a free-standing (111) film of 8 cation layers cut from polar orthorhombic (Pca21) ZrO2, polar axis c, bare by r²SCAN+rVV10 (remark: not checked against measurements; includes the effect of the field from its faces' net charge) -> surface excess energy per unit area relative to the parent crystal, averaged over both sides 1.681 J m⁻², energy measured from that of the bulk P21/c monoclinic structure 334.8 meV per cation
amorphous 1:2:1 indium-gallium-zinc oxide, Ga atom (neighbours O at 1.81, 1.85 and 1.97 Å; nearest metal Ga at 2.87 Å; 1.75 Å from the defect) with the most spin in its sphere at an O vacancy (charge +1; the missing O was bonded to 1 In and 2 Ga; nearest metals Ga at 1.7 Å, In at 2.0 Å, Ga at 2.4 Å, Zn at 2.7 Å and Ga at 3.6 Å) by HSE06 on r²SCAN geometries (remark: a learned potential made the glass; this form is never the stable one in HSE06) -> local s spin magnetization inside the PAW sphere 0.081 electrons, p-orbital spin population in the atom's PAW sphere 0.094 electrons, nd↑ − nd↓ in the atom's PAW sphere 0.010 electrons
one Pd atom on free-standing pristine graphene, at 4% biaxial tension, where it lands by r²SCAN+rVV10 -> QTAIM charge of Pd 0.23 e, Hirshfeld spin population of Pd, N↑ − N↓ 0.00 μ_B, net magnetic moment (spin) 0 μ_B, shortest Pd-C distance 2.13 Å
amorphous Al2O3 surface bearing 7.2 OH groups per nm², reaction C3H9OSi* + H2O → C3H10OSi + OH* at a full inhibitor layer of (dimethylamino)trimethylsilane (bound by SiMe3(NMe2) + H* → SiC3H9* + C2H7N; 2.7 per nm²), 1.11 nm² cell, gas at 10 Pa by transition-state theory on optB88-vdW//r²SCAN+rVV10 (remark: r2SCAN+rVV10 missed its lab check on layers' densities and losses; a higher saddle may lie on the way; one patch of a glass that a learned potential made; other bonds change too; the slab has a lower form) -> log10 of the net rate per site in s⁻¹ at 150 °C, for this reaction in the absence of competing ones -5.2, log10 of the net rate per site in s⁻¹ at 250 °C, for this reaction in the absence of competing ones -4.1, log10 of the net rate per site in s⁻¹ at 350 °C, for this reaction in the absence of competing ones -3.4, log10 of the net rate per site in s⁻¹ at 450 °C, for this reaction in the absence of competing ones -2.8
the reaction Ru(acac)2(CO)2* → Ru(acac)2(CO)* + CO* on Ru(0001) precovered with 7.5 H per nm², 1.59 nm² cell, acac: acetylacetonate by optB88-vdW//rev-vdW-DF2 (remark: the same calculation in rev-vdW-DF2 missed its lab check on clean surfaces' barriers) -> activation barrier relative to the adsorbed reactant 0.18 eV, ΔETS relative to the clean surface (gas-phase reference for both) 0.36 eV
an isolated pair of neutral Ru and Ba atoms, lowest electronic state found, head-on collision, by centre-of-mass energy by scalar-relativistic MP2 (remark: not checked against measurements) -> minimum internuclear distance at a collision energy of 30 eV 1.438 Å, minimum internuclear distance at a collision energy of 100 eV 1.204 Å, minimum internuclear distance at a collision energy of 300 eV 0.974 Å, minimum internuclear distance at a collision energy of 3000 eV 0.519 Å
zinc-blende GaAs in F-43m, interstitial Ru by DD-RSH-CAM (remark: a lower state may be missing; this method missed its lab check on levels) -> free-to-bound emission linewidth at 300 K (electron capture in charge state +1) 0.26 eV
wurtzite AlN co-doped with Mg (25% of cation sites) and W (8.33% of cation sites), stress-free, one quasi-random Al32Mg12W4N48 cell by HSE06 (remark: not checked against measurements) -> a-axis lattice constant 3.208 Å, lattice constant c 5.042 Å
the gas-phase dissociative electron attachment e⁻ + Si(O)Me2 → SiMe2 + O⁻ by PBE0-D3(BJ)//ωB97X-D3(BJ) (remark: not checked against measurements) -> 0 K thermochemical limit for the reaction 5.11 eV
Sc(C2H4)I2 adsorbed on the Al/Sc-terminated Al3Sc(111) surface by optB88-vdW//rev-vdW-DF2 (remark: the same calculation in rev-vdW-DF2 missed its lab check) -> formation energy relative to Sc(s), CH4(g), HI(g) and H2(g) -3.97 eV
the reaction H2O* + I* → HI* + OH* on W(110) by RPBE//rev-vdW-DF2 -> Ea relative to separately adsorbed reactants 1.37 eV
alpha-quartz SiO2 in P3221, interstitial H next to interstitial O, charge -1, atom: O with 1 H at 0.96 Å and 1 Si at 1.68 Å, part of the defect by HSE06 ΔSCF on r²SCAN geometries (remark: such values missed their lab check) -> ΔBE(O 1s) vs. defect-free bulk -2.08 eV
4H-SiC in P63mc, interstitial C next to interstitial H, 4H polytype, charge 0, spin 1/2, about Cs symmetry, nucleus: C with 4 Si at 1.85 to 1.91 Å, 2.75 Å from the atom with the most spin, mean of 2 alike by DD-PBE0 on HSE06 geometries -> ¹³C Fermi contact term a 29.5 MHz, b(¹³C) (where A∥ = a + 2b) 2.94 MHz, net unpaired spin inside the atomic Voronoi polyhedron 0.030 electrons
BN in F-43m, vacancy of B, charge -1, spin 1, about Cs symmetry, nucleus: N with 4 B at 1.56 to 1.58 Å, 2.44 Å from the atom with the most spin, mean of 2 alike by DD-PBE0 on HSE06 geometries -> a_iso(¹⁴N) 3.44 MHz, ¹⁴N dipolar HFCC A_dip (A∥ = A_iso + 2A_dip) 1.19 MHz, ¹⁴N quadrupole coupling constant e²qQ/h 0.12 MHz, net unpaired spin inside the atomic Voronoi polyhedron 0.036 electrons
cleavage of hydrogen from surface-bound CH2CH, with CH2C and H both staying adsorbed, on NbSi2(10-12) terminated by silicon by RPBE//rev-vdW-DF2 (remark: not checked against measurements) -> reaction energy relative to isolated adsorbed species, without coadsorbate interactions 0.11 eV
intermediate in the aqueous oxidation of the Si-Si bond of SiH2(SiH3)-SiH3 (a cluster model of silicon) by ClO⁻, 3 further explicit waters, etchant at 1 mol/L, multistep oxidation; at this point: adduct by B3LYP-D4/C-PCM -> internuclear distance of the scissile Si–Si bond to the leaving group 2.345 Å, new-bond length d(Si–O) 1.993 Å, angle subtended at the central atom by the added group and the leaving group 94 deg